Calculated properties

When tetragonal ZnIr4Y2Si3 [P-4m2, #115] is calculated with DFT-r2SCAN, the permittivity at 633 nm (ε1) is 4.1 and the permittivity at 633 nm (ε2) is 21.

When monoclinic Al2Au8Y [C2/m, #12] is calculated with DFT-r2SCAN, the permittivity at 633 nm (ε1) is -11 and the permittivity at 633 nm (ε2) is 21.

We ran DFT-r2SCAN on orthorhombic InPt2Ge [Pmmn, #59] and found that its permittivity at 633 nm (ε1) is -8.1 and its permittivity at 633 nm (ε2) is 12.

We ran DFT-r2SCAN on orthorhombic CoFeTa [Imma, #74] and found that its permittivity at 633 nm (ε1) is -2.1 and its permittivity at 633 nm (ε2) is 27.

We ran DFT-r2SCAN on SrLaCu10 [Pmmm] and found that its permittivity at 633 nm (ε1) is -7.6 and its permittivity at 633 nm (ε2) is 8.9.

When rhombohedral La2NSe [R-3m, #166] is calculated with DFT-r2SCAN, the permittivity at 633 nm (ε1) is 2.0 and the permittivity at 633 nm (ε2) is 1.6.

We ran DFT-r2SCAN on tetragonal Os2DySi2 [I4/mmm, #139] and found that its permittivity at 633 nm (ε1) is 0.14 and its permittivity at 633 nm (ε2) is 7.9.

When monoclinic Y4AsP2S [P2/m, #10] is calculated with DFT-r2SCAN, the permittivity at 633 nm (ε1) is 7.9 and the permittivity at 633 nm (ε2) is 4.8.

We ran DFT-r2SCAN on tetragonal MgTb2 [I4/mmm, #139] and found that its permittivity at 633 nm (ε1) is 1.2 and its permittivity at 633 nm (ε2) is 20.

We ran DFT-r2SCAN on monoclinic Ga2RuY [P21/m, #11] and found that its permittivity at 633 nm (ε1) is 1.5 and its permittivity at 633 nm (ε2) is 19.

We ran DFT-r2SCAN on tetragonal AlCrFe2 [P4/mmm, #123] and found that its permittivity at 633 nm (ε1) is 6.0 and its permittivity at 633 nm (ε2) is 27.

When trigonal Ru3WSc2 [P-3m1, #164] is calculated with DFT-r2SCAN, the permittivity at 633 nm (ε1) is 12 and the permittivity at 633 nm (ε2) is 32.

We ran DFT-r2SCAN on orthorhombic SnCuY [Pnma, #62] and found that its permittivity at 633 nm (ε1) is 1.3 and its permittivity at 633 nm (ε2) is 19.

When cubic Ni6Ho3Si2 [Im-3m, #229] is calculated with DFT-r2SCAN, the permittivity at 633 nm (ε1) is -13 and the permittivity at 633 nm (ε2) is 28.

We ran DFT-r2SCAN on cubic AlPtRuMg [F-43m, #216] and found that its permittivity at 633 nm (ε1) is -1.8 and its permittivity at 633 nm (ε2) is 18.

When orthorhombic NiTmGe3 [Cmmm, #65] is calculated with DFT-r2SCAN, the permittivity at 633 nm (ε1) is 1.7 and the permittivity at 633 nm (ε2) is 22.

We ran DFT-r2SCAN on orthorhombic Ti3GeC [Pnma, #62] and found that its permittivity at 633 nm (ε1) is 6.2 and its permittivity at 633 nm (ε2) is 18.

We ran DFT-r2SCAN on tetragonal AgRhCa2C [P4/mmm, #123] and found that its permittivity at 633 nm (ε1) is -0.25 and its permittivity at 633 nm (ε2) is 11.

We ran DFT-r2SCAN on tetragonal Pd6TiY [P4/mmm, #123] and found that its permittivity at 633 nm (ε1) is 1.5 and its permittivity at 633 nm (ε2) is 43.

When orthorhombic Sn2AlSr2 [Ibam, #72] is calculated with DFT-r2SCAN, the permittivity at 633 nm (ε1) is 7.9 and the permittivity at 633 nm (ε2) is 10.

We ran DFT-r2SCAN on tetragonal HfMg5 [P4/mmm, #123] and found that its permittivity at 633 nm (ε1) is -31 and its permittivity at 633 nm (ε2) is 29.

We ran DFT-r2SCAN on Mg6ZnIn [P4/mmm] and found that its permittivity at 633 nm (ε1) is -30 and its permittivity at 633 nm (ε2) is 12.

When cubic Co3YC [Pm-3m, #221] is calculated with DFT-r2SCAN, the permittivity at 633 nm (ε1) is 11 and the permittivity at 633 nm (ε2) is 24.

When LaZn2 [P-62m] is calculated with DFT-r2SCAN, the permittivity at 633 nm (ε1) is -9.9 and the permittivity at 633 nm (ε2) is 30.

We ran DFT-r2SCAN on monoclinic GaZn6Rh2 [C2/m, #12] and found that its permittivity at 633 nm (ε1) is 1.4 and its permittivity at 633 nm (ε2) is 16.

When MgTaCoRu [F-43m] is calculated with DFT-r2SCAN, the permittivity at 633 nm (ε1) is 9.1 and the permittivity at 633 nm (ε2) is 24.

We ran DFT-r2SCAN on TiPdPtCu [F-43m] and found that its permittivity at 633 nm (ε1) is 4.2 and its permittivity at 633 nm (ε2) is 22.

When DyPt4In4 [P63/mmc] is calculated with DFT-r2SCAN, the permittivity at 633 nm (ε1) is -5.0 and the permittivity at 633 nm (ε2) is 17.

When monoclinic Al7Pd4Ca3 [C2/m, #12] is calculated with DFT-r2SCAN, the permittivity at 633 nm (ε1) is -12 and the permittivity at 633 nm (ε2) is 18.

When tetragonal Zn2ZrGe [I4/mmm, #139] is calculated with DFT-r2SCAN, the permittivity at 633 nm (ε1) is 5.8 and the permittivity at 633 nm (ε2) is 27.

When Zr3Rh2Zn [P4/mmm] is calculated with DFT-r2SCAN, the permittivity at 633 nm (ε1) is -7.1 and the permittivity at 633 nm (ε2) is 20.

When rhombohedral PtY8Te4Se3 [R-3m, #166] is calculated with r2SCAN+rVV10, the permittivity at 633 nm (ε1) is 1.6 and the permittivity at 633 nm (ε2) is 6.4.